compound, symmetry, case, method, remark, result
ScLuO₃, P3m1, -, HSE, -, calculated band gap 5.46 eV
VMoSi₄, Cmmm, -, GGA-PBEsol, -, volume 12.9 Å³ per atom
NaSb₂NbO₆, P4mm, under 1 GPa, PBE+D3(BJ), -, calculated band gap 0.67 eV
YScAl₂N₄, P2/m, ε_biax = -1% in the (001) plane, GW (G0W0 from PBE), -, calculated band gap 1.42 eV
ordered Ge₂.₅Si₀.₅C, R3m, ε_biax = +2% in the (0001) plane, GGA-PBEsol, -, density of states within about 0.2 eV of the Fermi level 0.078 states/eV per atom
Cs₂AgSbCl₆ double perovskite, -, ε_biax = +1.5% in the (001) plane, GGA-PBEsol, -, "energy relative to the unstrained cell 1.787 meV/atom; mean in-plane stress, positive in tension 0.672 GPa"
ordered GaP₀.₅Sb₀.₅, P3m1, ε_biax = -2% in the (0001) plane, GGA-PBE, -, calculated band gap 0.00 eV
In2ScAlN4, I-4, on the lattice of In2GaAlN4, GGA-PBEsol, doubtful, hole mass (harmonic mean over directions) 1.894 m_e
Cs₃Mn₂CrF₁₂, Amm2, -, HSEsol, -, largest spin moment on one atom 3.276 μB
purple plague (AuAl₂), Fm3̄m, +0.8% axial strain in the [001] direction, EAM (force field), without LO-TO splitting, top optical phonon 194 cm⁻¹
TiSiC₂, P3m1, "uniaxially strained by -3% along [0001], zero transverse strain", GGA-PBE, -, "energy relative to the unstrained cell 11.92 meV/atom; uniaxial stress, positive in tension -10.87 GPa"
SrAl₂SnO₆, I4̄2m, under 6 GPa, r²SCAN, -, hole mass (harmonic mean over directions) 1.246 m_e